Computed values

formula & space group & system & functional & remark & result & expt. \\
\hline
trigonal ZrNa2F6 & No. 162 & V_Na⁰ defect, 27 atoms/cell & DD-r2SCANH & - & calculated widest gap near the Fermi level 9.902 eV; calculated gap between filled and empty levels 0.000 eV; net spin moment of the cell 1 μB; largest spin moment on one atom 0.181 μB & - \\
rhombohedral Rh25Zr2 & No. 166 & well-separated dopants & DFT (r2SCAN) & - & shortest distance between the two Zr atoms 4.708 Å & - \\
(100) tetragonal NbRbFr2Te4 surface & No. 121 & film 13.8 angstroms in thickness & r2SCAN+SOC & doubtful: it includes the strain energy of another functional's geometry & surface energy 0.15 J/m2 & - \\
orthorhombic MoTa7Nb & No. 44 & - & DFT-PBEsol & - & longitudinal speed of sound in a polycrystal 4.443 km/s; transverse speed of sound in a polycrystal 2.138 km/s; elastic Debye temperature 276.4 K & - \\
monoclinic Ag4Mg7Ca3 & No. 12 & In_Mg defect (site 2 of 4), sublattice concentration 1/21 & DFT (r2SCAN) & - & lattice constant a 16.79 Å; lattice constant b 4.537 Å; lattice constant c 10.53 Å; mean distance from the doped site to its 3 nearest neighbours 2.908 Å; change in volume per atom -0.112 % & - \\
chalcopyrite CdSnP2 & I-42d & Mo substituting for Sn, 1 in 8 & hybrid DFT (HSE06) & - & calculated widest gap near the Fermi level 1.050 eV; calculated gap between filled and empty levels 1.050 eV; net spin moment of the cell 2 μB; largest spin moment on one atom 1.323 μB & undoped CdSnP2 (I-42d): band gap = 1.2 eV \\
(11-20) trigonal HgCd3S2Te2 surface & No. 156 & film 10.9 angstroms in thickness & DFT (r2SCAN) & - & electron affinity 4.08 eV & - \\
rhombohedral BiCu4P10 & No. 160 & O_i⁰ defect, 30-atom supercell, referenced to the pure elements & DFT (r2SCAN) & - & formation energy -1.86 eV & - \\
wolframite-type NiMoO4 & P2/c & N substituting for O (next to 1 Mo and 2 Ni), 1 in 16 & SOGGA11 & not the ground state & calculated gap between filled and empty levels 0.000 eV & - \\
monoclinic Al3WMo2O12 & No. 12 & - & DFT (r2SCAN) & - & volume 10.0 Å³/atom & - \\
zinc-blende HgS & - & - & SOGGA & - & calculated gap between filled and empty levels 0.000 eV & - \\
InAg5Sr & - & film, in (100) orientation,, around 7 angstroms thick, outermost silver swapped out for gold & HSEsol+SOC & - & calculated band gap 0.00 eV & - \\
CaInO2Cl & C2/m & - & MACE-MPA-0+D3(BJ) (machine-learned potential) & - & formation energy -2.33 eV/atom & - \\
Ti3Ga & Pmmn & (100) surface, 4.6 Å film & WC & - & work function 3.97 eV & - \\
Cr2W6V3 & - & film, in (110) orientation,, ~8 Å thick, indexed on the ordered crystal's axes & hybrid DFT (HSE06) & - & calculated band gap 0.00 eV & - \\
ScNi8P2 & C2/m & (001) surface, 13.4 Å film & vdW-DF-cx & - & density of states within about 0.2 eV of the Fermi level 0.680 states/eV per atom & - \\
(110) tetragonal Rh2WMg surface & No. 123 & film 10.1 angstroms in thickness & DFT (r2SCAN) & - & surface energy 2.10 J/m2 & - \\
hexagonal SnCu3 & No. 194 & - & r2SCAN+rVV10 & - & density of states within about 0.4 eV of the Fermi level 0.258 states/eV per atom & - \\
(100) tetragonal FeCd4OSe4 surface & No. 82 & film 13.6 angstroms in thickness & DFT (r2SCAN) & - & net magnetic moment 0.40 μB/atom & - \\
Ga3Al2N2As3 & Cm & neutral As interstitial, 40-atom cell & r2SCAN+D3(BJ) & - & net spin moment of the cell 0.998 μB; largest spin moment on one atom 0.135 μB & - \\
cubic Sr4NaB3N6 & No. 229 & - & DFT (r2SCAN) & - & formation energy -1.26 eV/atom & - \\
(001) tetragonal GeTe surface & No. 83 & film 9.9 angstroms in thickness & vdW-DF3-opt2 & - & calculated smallest direct gap 0.598 eV & - \\
monoclinic La4AsPSe2 & No. 5 & - & DFT (r2SCAN) & - & density 5.934 g/cm³; mean distance to the nearest neighbour 3.015 Å; lattice constant a 8.662 Å; lattice constant b 17.29 Å; lattice constant c 7.489 Å; β of the conventional cell 125.1 ° & - \\
trigonal Ti3Hf3TeS5Se6 & No. 157 & pair in the middle configuration & HSE06+D3(BJ) & - & calculated widest gap near the Fermi level 0.434 eV; calculated gap between filled and empty levels 0.434 eV & - \\